the study of a defect in DD-RSH-CAM (with r2SCAN+rVV10's lattice and size correction) gives a Ge dopant on an As site in LiAl3As2Se2 (No. 115) a defect's donor level by DD-RSH-CAM, below the conduction-band bottom of 2.76 eV, a defect's acceptor level by DD-RSH-CAM, above the valence-band top of 1.06 eV and a defect's deepest level by DD-RSH-CAM, from the nearer band edge of 1.06 eV.

RPBE gives the (001) surface of Ta6Ga2Ge9As (C2) (remark: on (001), next to Ta) a barrier to splitting gaseous N2 in RPBE of 1.27 eV, a barrier to splitting adsorbed N2 in RPBE of 1.87 eV and a transition-state energy for splitting N2 in RPBE of 1.27 eV.

r2SCAN, for its lowest face gives CsTlLa2Th2Ti2O12 (No. 51) a surface energy of 0.05 J/m² and an ionisation energy of the face of 3.19 eV.

a fit to the RPA's screening (on r2SCAN's bands) gives LiHgBO3 (No. 174) an inverse range of the screening of 1.37 Å⁻¹.

LDA against the same mixture relaxed again predicts that LaCeO2 (P-6m2) (compare: mixture) has an energy in LDA above the mixture of its competing phases of 179 meV per atom.

r2SCAN predicts that Al2(CN2)3 (No. 12) has a density of 2.49 g/cm³, an energy above competing phases of 96 meV/atom and a cohesive energy of 5.84 eV/atom.

r2SCAN+U+rVV10 predicts that Cu6Al7GeO15(OH) (No. 6) has a formation energy of -2.32 eV per atom.

HSE06 gives RbNaCaLu4O8 (No. 11) a calculated least direct gap of 5.38 eV.

r2SCAN+rVV10 gives H2Si2C2O (No. 164) a formation energy of -0.83 eV per atom.

HSE06+D3 gives GaAl3Te4 (No. 166) a volume of 29.3 Å³ per atom.

r2SCAN predicts that KScZrTaN4 (R3m) has a magnetic moment of 0.00 μB per atom.

r2SCAN+rVV10 gives LiCa2IBr2ClF (No. 11) a volume of 27.4 Å³ per atom.

r2SCAN predicts that Sr3Ru4O16 (No. 81) (remark: the magnetic order is undecided) has a magnetic moment of 0.09 μB per atom.

r2SCAN gives the (111) surface of TiFeIr2 (Fm-3m) a surface energy of 2.35 J/m².

r2SCAN predicts that Rb4Hf2B7N7F12 (No. 143) has a volume of 15.4 Å³ per atom.

r2SCANh predicts that KNbO2 (No. 194) has a formation energy of -2.33 eV per atom.

a calculation of effective masses (r2SCAN on HSE06's structure, without spin-orbit coupling) predicts that lithium metathioborate (No. 122) has a density-of-states mass of the electrons of 0.43 mₑ, a density-of-states mass of the holes of 0.53 mₑ, a mean hole mass of 0.55 mₑ, an electrons' least distance to the next band, among the states near their edge of 2.38 eV, an electron mass in the lightest direction of 0.31 mₑ and an electron mass in the heaviest direction of 0.51 mₑ.

r2SCAN, against HSE06's band edges predicts that interstitial H in YCu2ScTe2Se2 (R3m) has a defect's donor level, below the conduction-band bottom of 1.16 eV, a defect's deepest level, from the nearer band edge of 0.18 eV, a defect's acceptor level, above the valence-band top of 0.18 eV and a formation energy of interstitial H⁺ at the valence-band top of 1.56 eV.

r2SCAN predicts that a (10-10)-oriented surface of CrVN2 (No. 194) has a work function of 4.69 eV.

r2SCAN+rVV10 gives K5Bi4RhSe2S8 (No. 166) a density of 4.99 g/cm³ and a cohesive energy of 3.46 eV/atom.

r2SCAN+U+rVV10 gives VSbO5 (No. 14) a magnetic moment of 0.00 μB per atom.

r2SCAN gives the (023) surface of GaAl7N8 (Cm) a surface energy of 2.44 J/m².

r2SCAN predicts that Zr10Ni4Pt6In6Sb3Te (No. 1) has a bulk modulus of 133 GPa.

r2SCAN+U ΔSCF, scaled to measurement gives Ca18Ac9P8NBr36 (P3m1) an estimated energy of Ce³⁺'s lowest 4f-5d absorption of 2.28 eV.